DFT results

crystal  symmetry  case  functional  remark  result
TiWC  P3m1  (11-20) surface, 7.5 Å film  DFT-LDA  doubtful: it includes the strain energy of another functional's geometry  surface formation energy 3.7 J/m^2
orthorhombic ordered NbAs<sub>0.5</sub>P<sub>0.5</sub>  No. 44  -  PET-OMat-S (machine-learned potential)  -  bulk elastic modulus 172 GPa
trigonal HfWC  No. 156  -  DFT (PBEsol)  -  volume per atom 14 Å^3/atom
(001)-oriented tetragonal TiRu<sub>2</sub> surface  No. 141  17.6 Å thick film  DFT (PBE)  doubtful: it includes the strain energy of another functional's geometry  surface formation energy 2.3 J/m^2
orthorhombic Ba<sub>2</sub>TiSnO<sub>6</sub>  No. 38  -  DFT (PBEsol)  -  computed largest eigenvalue gap in the neighborhood of the Fermi level 2.236 eV; computed energy separation between the highest filled and lowest empty states 2.236 eV
Hg2SSe  P3m1  under -3% of biaxial strain in the (0001) plane  DFT (PBEsol)  -  computed energy separation between the highest filled and lowest empty states 0.000 eV
tetragonal Si<sub>2</sub>CGe  No. 115  -  DFT (PBE)  -  electronic DOS in a window of about ±0.4 eV centered on the Fermi energy 0.193 states/eV per atom
(11-20)-oriented CuPt-type GaAs<sub>0.5</sub>Sb<sub>0.5</sub> surface  -  8.5 Å thick film  DFT (PBE)  -  E<sub>vac</sub> − E<sub>CBM</sub> 4.0 eV